Computed values

tetragonal Mn$_{7}$Pd$_{9}$ (space group I4/mmm, no. 139) was studied in Meep, on r2SCAN, where its extinction ratio of the wire grid at 193 nm equals 11.3 dB and its wire grid polarizer transmission (193 nm) equals 25 %.
Within Meep, on r2SCAN with the gap of HSE06, tetragonal Zn$_{2}$VO$_{4}$ (space group P4$_{1}$22, no. 91) is found to have an extinction ratio of the wire grid at 193 nm of 19.5 dB and a wire grid polarizer transmission (193 nm) of 38 %.
GaSb was studied in Meep, on r2SCAN+rVV10 with the gap of HSE06, where its extinction ratio of the wire grid at 193 nm equals 14.2 dB and its wire grid polarizer transmission (193 nm) equals 33 %.
Within Meep, on r2SCAN+U with the gap of HSE06, allochalcoselite (PbCu$_{6}$O$_{2}$(SeO$_{3}$)$_{2}$Cl$_{5}$) is found to have an extinction ratio of the wire grid at 193 nm of 16.6 dB and a wire grid polarizer transmission (193 nm) of 42 %.